Q: What does r2SCAN meta-GGA give for hexagonal MnNiGe (space group No. 194)?
A: The highest magnetic moment on any atom is 3.76 μB, the volume magnetization μ0M is 0.00 T, the magnitude of the spin polarisation P at the Fermi energy is 0.00 % and the energy change from FM to the most stable non-FM ordering is -17 meV per magnetic atom.

Q: What does r2SCAN meta-GGA give for FeCo4 (space group No. 87)?
A: The highest magnetic moment on any atom is 3.00 μB, the volume magnetization μ0M is 2.21 T, the magnitude of the spin polarisation P at the Fermi energy is 64 % and the energy change from FM to the most stable non-FM ordering is 197 meV per magnetic atom.
As measured, Fe0.2Co0.8 (alloy) has a saturation moment per atom of 1.95 μB.

Task: estimate the r2SCAN meta-GGA result for MnFe7 (space group Im-3m).
Answer: highest magnetic moment on any atom 3.40 μB, volume magnetization μ0M 2.67 T, magnitude of the spin polarisation P at the Fermi energy 57 % and energy change from FM to the most stable non-FM ordering 25 meV per magnetic atom

Q: What does r2SCAN+U give for Ga2VO4 (space group No. 74)?
A: The highest magnetic moment on any atom is 2.15 μB, the volume magnetization μ0M is 0.00 T, the magnitude of the spin polarisation P at the Fermi energy is 0.00 % and the energy change from FM to the most stable non-FM ordering is -119 meV per magnetic atom.

Q: What does r2SCAN meta-GGA give for ScMn2Ga5 (space group No. 139)?
A: The highest magnetic moment on any atom is 3.40 μB, the volume magnetization μ0M is 0.00 T, the magnitude of the spin polarisation P at the Fermi energy is 0.00 % and the energy change from FM to the most stable non-FM ordering is -13 meV per magnetic atom.

Q: What does r2SCAN meta-GGA give for D023 MnPd3 (space group No. 139)?
A: The highest magnetic moment on any atom is 4.20 μB, the volume magnetization μ0M is 0.00 T, the magnitude of the spin polarisation P at the Fermi energy is 0.00 % and the energy change from FM to the most stable non-FM ordering is -35 meV per magnetic atom.
Experiment gives it an ordered moment of 4.1 μB (long-period Cu3Au-type superlattice, powder, for Mn, neutron diffraction).

Task: estimate the r2SCAN+U result for MgV4O8 (space group No. 44).
Answer: highest magnetic moment on any atom 1.39 μB, volume magnetization μ0M 0.00 T and energy change from FM to the most stable non-FM ordering -9 meV per magnetic atom

Task: estimate the HSE06 hybrid DFT result for Ni2GaO4 (space group No. 74).
Answer: highest magnetic moment on any atom 1.70 μB, volume magnetization μ0M 0.51 T and energy change from FM to the most stable non-FM ordering 50 meV per magnetic atom

Q: What does HSE06 hybrid DFT give for LiCrTiO4 (space group No. 74)?
A: The highest magnetic moment on any atom is 2.43 μB, the volume magnetization μ0M is 0.00 T and the energy change from FM to the most stable non-FM ordering is -22 meV per magnetic atom.

Task: estimate the r2SCAN meta-GGA result for Gd2Ni2Al (space group Immm) (remark: the magnetic order is undecided).
Answer: highest magnetic moment on any atom 7.14 μB, volume magnetization μ0M 0.00 T, magnitude of the spin polarisation P at the Fermi energy 0.00 % and energy change from FM to the most stable non-FM ordering -2 meV per magnetic atom

Q: What does r2SCAN meta-GGA give for Ba3Mn2O8 (space group R-3m)?
A: The highest magnetic moment on any atom is 1.44 μB, the volume magnetization μ0M is 0.00 T and the energy change from FM to the most stable non-FM ordering is -3 meV per magnetic atom.

Q: What does r2SCAN meta-GGA give for Ba5Hg (space group No. 12) (remark: the magnetic order is undecided)?
A: The highest magnetic moment on any atom is 0.17 μB, the volume magnetization μ0M is 0.04 T and the magnitude of the spin polarisation P at the Fermi energy is 30 %.

Task: estimate the r2SCAN+U result for CuRu3O12 (space group No. 161) (remark: the magnetic order is undecided).
Answer: highest magnetic moment on any atom 0.15 μB and volume magnetization μ0M 0.04 T

Task: estimate the r2SCAN meta-GGA result for Mn13Ge2 (space group No. 2).
Answer: highest magnetic moment on any atom 3.78 μB, volume magnetization μ0M 0.00 T, magnitude of the spin polarisation P at the Fermi energy 0.00 % and energy change from FM to the most stable non-FM ordering -148 meV per magnetic atom

Task: estimate the r2SCAN meta-GGA result for Mn24Co5 (space group No. 5).
Answer: highest magnetic moment on any atom 3.58 μB, volume magnetization μ0M 0.00 T and magnitude of the spin polarisation P at the Fermi energy 0.00 %

Q: What does r2SCAN meta-GGA give for Fe5Ga3Ge2 (space group No. 123)?
A: The highest magnetic moment on any atom is 2.82 μB, the volume magnetization μ0M is 0.00 T, the magnitude of the spin polarisation P at the Fermi energy is 0.00 % and the energy change from FM to the most stable non-FM ordering is -61 meV per magnetic atom.

Q: What does r2SCAN meta-GGA give for Mg2Ni9O13 (space group Cm) (remark: the magnetic order is undecided)?
A: The highest magnetic moment on any atom is 1.63 μB, the volume magnetization μ0M is 0.00 T, the magnitude of the spin polarisation P at the Fermi energy is 56 % and the energy change from FM to the most stable non-FM ordering is -42 meV per magnetic atom.

Q: What does HSE06 hybrid DFT give for Zn2GaCr3Se8 (space group No. 166)?
A: The highest magnetic moment on any atom is 3.00 μB, the volume magnetization μ0M is 0.00 T and the energy change from FM to the most stable non-FM ordering is -9 meV per magnetic atom.

Task: estimate the r2SCAN meta-GGA result for D03 Fe3Si.
Answer: highest magnetic moment on any atom 2.65 μB, volume magnetization μ0M 1.72 T, magnitude of the spin polarisation P at the Fermi energy 40 % and energy change from FM to the most stable non-FM ordering 80 meV per magnetic atom
In the lab, it shows an ordered moment of 2.2 μB (DO3, for Fe, Fe [B] site, 8 Fe neighbours) and a saturation magnetisation of 1.24 T.

Q: What does r2SCAN meta-GGA give for Sc4Fe4Ge7 (space group No. 139)?
A: The highest magnetic moment on any atom is 2.34 μB, the volume magnetization μ0M is 0.00 T, the magnitude of the spin polarisation P at the Fermi energy is 0.00 % and the energy change from FM to the most stable non-FM ordering is -41 meV per magnetic atom.

Task: estimate the r2SCAN meta-GGA result for GdGaSn2 (space group P4/mmm).
Answer: highest magnetic moment on any atom 7.13 μB, volume magnetization μ0M 0.00 T, magnitude of the spin polarisation P at the Fermi energy 0.00 % and energy change from FM to the most stable non-FM ordering -24 meV per magnetic atom

Task: estimate the r2SCAN meta-GGA result for FePd5As (space group No. 123).
Answer: highest magnetic moment on any atom 3.66 μB, volume magnetization μ0M 0.00 T, magnitude of the spin polarisation P at the Fermi energy 0.00 % and energy change from FM to the most stable non-FM ordering -42.3 meV per magnetic atom

Q: What does r2SCAN meta-GGA give for Mg2GaCr3S8 (space group No. 166)?
A: The highest magnetic moment on any atom is 2.78 μB, the volume magnetization μ0M is 0.00 T and the energy change from FM to the most stable non-FM ordering is -9 meV per magnetic atom.

Task: estimate the r2SCAN+U result for GeV3O9 (space group No. 9) (remark: the magnetic order is undecided).
Answer: highest magnetic moment on any atom 0.65 μB, volume magnetization μ0M 0.07 T and energy change from FM to the most stable non-FM ordering 0.3 meV per magnetic atom